DFT results

AgCuAs2Se2 (space group Pmn21)
functional: DFT (PBE)
calculated band-gap energy: 0.0 eV

Mo3InTe3 (space group P6_3/m), under uniaxial strain of +2% in the [11-20] direction
functional: DFT (PBE)
strain energy E_s: 0.879 meV per atom
longitudinal stress in uniaxial tension (+) or compression (−): 0.503 GPa